| Compound | Symmetry | Case | Method | Lowest optical phonon at the zone centre (negative if imaginary) [cm⁻¹] |
|---|---|---|---|---|
| FeSi2 | P4/mmm | -0.8% biaxial strain in the (001) plane | SG4 | 232.3 |
| SrSbBiO₆ | #149 | - | optPBE-vdW | 100.5 |
| SrSn₂ | #164 | - | HSE06 | 95.82 |
| YNaSSe | #35 | constrained to the YAgSSe lattice | r2SCAN | -62.65 |